## PdAg (P-6m2, No. 187)
SevenNet-0 (machine-learned potential) results
frequency of the lowest Γ-point optical mode (negative values denote imaginary frequencies): 63.61 cm^-1

## B6Si (R-3m)
DFT-PBEsol results
frequency of the lowest Γ-point optical mode (negative values denote imaginary frequencies): 186.5 cm^-1

## SrPbCu2P2 (P-3m1, No. 164)
hybrid DFT (HSE06) results
frequency of the lowest Γ-point optical mode (negative values denote imaginary frequencies): 53.46 cm^-1

## Cu3Au-type Mg3In
DFT (r2SCAN) results
frequency of the lowest Γ-point optical mode (negative values denote imaginary frequencies): 132.6 cm^-1
λep: 0.369
average distance an electron travels between collisions at 300 K: 16.17 nm

## PtCu2Al (I-4m2)
MACE-MPA-0 (machine-learned potential) results
frequency of the lowest Γ-point optical mode (negative values denote imaginary frequencies): 95.28 cm^-1

## Hf3Cu (P4/mmm, No. 123)
hybrid DFT (HSE06) results
frequency of the lowest Γ-point optical mode (negative values denote imaginary frequencies): 80.89 cm^-1

## ordered Zr0.5Ti0.5Te2 (C2/m, No. 12), pressure: 2 GPa
r²SCAN+D3(BJ) results
frequency of the lowest Γ-point optical mode (negative values denote imaginary frequencies): 70.06 cm^-1

## NiCu3Al4 (P4/mmm)
SOGGA results
frequency of the lowest Γ-point optical mode (negative values denote imaginary frequencies): 106.8 cm^-1

## HfSnSe2Te2 (P-3m1)
rVV10 results
frequency of the lowest Γ-point optical mode (negative values denote imaginary frequencies): 22.08 cm^-1

## gallium antimonide, +6.75% shear, axes [110] and [001]
BLYP results
frequency of the lowest Γ-point optical mode (negative values denote imaginary frequencies): 183.4 cm^-1

## indium phosphide, +5.4% shear, axes [001] and [110]
GFN1-xTB (tight binding) results
frequency of the lowest Γ-point optical mode (negative values denote imaginary frequencies): 326.5 cm^-1

## ordered GaP0.4Sb0.6 (Imm2, No. 44)
PET-MAD-S 1.6 (machine-learned potential) results
frequency of the lowest Γ-point optical mode (negative values denote imaginary frequencies): 55.52 cm^-1
lattice thermal conductivity at 300 K, averaged over x, y and z: 19.17 W/(m K)
average lattice thermal conductivity of the isotopically pure crystal at 300 K: 19.67 W/(m K)